Sr6In2ON (space group Fm-3m)
functional: r2SCAN+rVV10
nitrogen 2p occupation number per atom: 4.9
occupied N 2p band center relative to the valence band maximum: -1.40 eV

Ca4GaSi3 (space group Pmm2)
functional: r²SCAN
gallium 4s occupation number per atom: 1.4
DOS-weighted average of E − EF over occupied Ga 4s states: -6.18 eV
gallium 4p occupation number per atom: 3.0
DOS-weighted average of E − EF over occupied Ga 4p states: -1.97 eV
silicon 3p occupation number per atom: 3.7
DOS-weighted average of E − EF over occupied Si 3p states: -2.51 eV

LuCo4B4 (space group P42/nmc)
functional: r²SCAN
boron 2p occupation number per atom: 2.6
DOS-weighted average of E − EF over occupied B 2p states: -4.73 eV

C14H12BrF3O2 (space group P21)
functional: r2SCAN+rVV10
carbon 2p occupation number per atom: 2.7
occupied C 2p band center relative to the valence band maximum: -4.68 eV
hydrogen 1s occupation number per atom: 0.7
occupied H 1s band center relative to the valence band maximum: -4.88 eV
oxygen 2p occupation number per atom: 4.4
occupied O 2p band center relative to the valence band maximum: -4.15 eV

Zn2IrLa2 (space group C2/m)
functional: r²SCAN
zinc 3d occupation number per atom: 9.9
DOS-weighted average of E − EF over occupied Zn 3d states: -7.31 eV

PtMg2Ge2 (space group C2/m)
functional: r²SCAN
platinum 5d occupation number per atom: 9.1
DOS-weighted average of E − EF over occupied Pt 5d states: -4.21 eV
germanium 4s occupation number per atom: 1.6
DOS-weighted average of E − EF over occupied Ge 4s states: -9.04 eV
germanium 4p occupation number per atom: 3.4
DOS-weighted average of E − EF over occupied Ge 4p states: -3.61 eV

TbLaNBr3 (space group C2/m)
functional: r2SCAN+rVV10
nitrogen 2p occupation number per atom: 4.0
occupied N 2p band center relative to the valence band maximum: -1.02 eV
bromine 4p occupation number per atom: 5.3
occupied Br 4p band center relative to the valence band maximum: -2.62 eV

C16H15N3O5 (space group P-1)
functional: r2SCAN+rVV10
nitrogen 2p occupation number per atom: 3.1
occupied N 2p band center relative to the valence band maximum: -5.48 eV

NH8LiP2O8 (space group P21/c)
functional: r2SCAN+rVV10
phosphorus 3p occupation number per atom: 1.1
occupied P 3p band center relative to the valence band maximum: -4.98 eV
oxygen 2p occupation number per atom: 5.0
occupied O 2p band center relative to the valence band maximum: -2.68 eV
nitrogen 2p occupation number per atom: 4.2
occupied N 2p band center relative to the valence band maximum: -6.42 eV

Ba2GeAsP (space group P21/m)
functional: r2SCAN+rVV10
barium 5p occupation number per atom: 6.0
DOS-weighted average of E − EF over occupied Ba 5p states: -13.67 eV
germanium 4s occupation number per atom: 1.5
DOS-weighted average of E − EF over occupied Ge 4s states: -8.70 eV
germanium 4p occupation number per atom: 3.0
arsenic 4s occupation number per atom: 1.7

Hf2GaSi (space group P21/m)
functional: r²SCAN
hafnium 5d occupation number per atom: 3.2
DOS-weighted average of E − EF over occupied Hf 5d states: -2.25 eV
gallium 4s occupation number per atom: 1.0
DOS-weighted average of E − EF over occupied Ga 4s states: -7.28 eV
gallium 4p occupation number per atom: 2.4
DOS-weighted average of E − EF over occupied Ga 4p states: -3.31 eV

LiV2P3O11 (space group C2)
functional: r2SCAN+U
vanadium 3d occupation number per atom: 3.1
occupied V 3d band center relative to the valence band maximum: -2.36 eV
phosphorus 3p occupation number per atom: 1.0
occupied P 3p band center relative to the valence band maximum: -6.90 eV
oxygen 2p occupation number per atom: 5.0
occupied O 2p band center relative to the valence band maximum: -4.67 eV

SrBaSi4O4N4 (space group P1)
functional: r²SCAN
barium 5p occupation number per atom: 5.9
occupied Ba 5p band center relative to the valence band maximum: -11.05 eV
silicon 3p occupation number per atom: 1.1
occupied Si 3p band center relative to the valence band maximum: -4.50 eV
oxygen 2p occupation number per atom: 5.2
occupied O 2p band center relative to the valence band maximum: -2.37 eV

PdMgGd (space group P-62m)
functional: r²SCAN
gadolinium 5d occupation number per atom: 2.3
DOS-weighted average of E − EF over occupied Gd 5d states: -2.05 eV
gadolinium 4f occupation number per atom: 7.0
DOS-weighted average of E − EF over occupied Gd 4f states: -5.67 eV
palladium 4d occupation number per atom: 9.4
DOS-weighted average of E − EF over occupied Pd 4d states: -3.42 eV

Pu2TlBr6 (space group P-31m)
functional: r2SCAN+U
thallium 6s occupation number per atom: 2.0
occupied Tl 6s band center relative to the valence band maximum: -6.10 eV
thallium 6p occupation number per atom: 0.7
plutonium 6d occupation number per atom: 1.6
plutonium 5f occupation number per atom: 5.6
occupied Pu 5f band center relative to the valence band maximum: -1.31 eV

Ti4Ta3Nb4 (space group C2/m)
functional: r²SCAN
titanium 3d occupation number per atom: 2.8
DOS-weighted average of E − EF over occupied Ti 3d states: -1.20 eV
tantalum 5d occupation number per atom: 4.1
DOS-weighted average of E − EF over occupied Ta 5d states: -1.62 eV
niobium 4d occupation number per atom: 4.4
DOS-weighted average of E − EF over occupied Nb 4d states: -1.57 eV

Al3La2Si2 (space group C2/m)
functional: r²SCAN
lanthanum 5d occupation number per atom: 2.5
DOS-weighted average of E − EF over occupied La 5d states: -2.24 eV
lanthanum 4f occupation number per atom: 0.1
DOS-weighted average of E − EF over occupied La 4f states: -1.74 eV
aluminum 3p occupation number per atom: 1.9
DOS-weighted average of E − EF over occupied Al 3p states: -3.16 eV

Ru4V3Mg (space group P4/mmm)
functional: r²SCAN
vanadium 3d occupation number per atom: 3.8
DOS-weighted average of E − EF over occupied V 3d states: -2.94 eV
ruthenium 4d occupation number per atom: 7.4
DOS-weighted average of E − EF over occupied Ru 4d states: -3.26 eV

CdSrNa2F6 (space group P21/c)
functional: r²SCAN
cadmium 4d occupation number per atom: 10
occupied Cd 4d band center relative to the valence band maximum: -4.50 eV
fluorine 2p occupation number per atom: 5.8
occupied F 2p band center relative to the valence band maximum: -1.30 eV

AlCoZr4 (space group I422)
functional: r²SCAN
zirconium 4d occupation number per atom: 3.1
DOS-weighted average of E − EF over occupied Zr 4d states: -1.29 eV
cobalt 3d occupation number per atom: 7.8
DOS-weighted average of E − EF over occupied Co 3d states: -1.98 eV
aluminum 3p occupation number per atom: 2.5
DOS-weighted average of E − EF over occupied Al 3p states: -2.08 eV

Mn6CaAs4 (space group P-6m2)
functional: r²SCAN
manganese 3d occupation number per atom: 5.6
DOS-weighted average of E − EF over occupied Mn 3d states: -3.28 eV
arsenic 4s occupation number per atom: 1.7
DOS-weighted average of E − EF over occupied As 4s states: -11.85 eV
arsenic 4p occupation number per atom: 4.4
DOS-weighted average of E − EF over occupied As 4p states: -3.88 eV

CsRu(SO4)2 (space group R-3)
functional: r²SCAN
cesium 5p occupation number per atom: 6.0
occupied Cs 5p band center relative to the valence band maximum: -7.31 eV
ruthenium 4d occupation number per atom: 6.2
occupied Ru 4d band center relative to the valence band maximum: -2.08 eV
sulfur 3p occupation number per atom: 1.2
occupied S 3p band center relative to the valence band maximum: -8.07 eV

SnIn2CaCl6 (space group R3)
functional: r2SCAN+rVV10
chlorine 3p occupation number per atom: 5.5
occupied Cl 3p band center relative to the valence band maximum: -2.66 eV

CaSi2B2O8 (space group Pnma)
functional: r²SCAN
silicon 3p occupation number per atom: 0.9
occupied Si 3p band center relative to the valence band maximum: -4.90 eV
boron 2p occupation number per atom: 1.0
occupied B 2p band center relative to the valence band maximum: -5.54 eV
oxygen 2p occupation number per atom: 5.1
occupied O 2p band center relative to the valence band maximum: -2.99 eV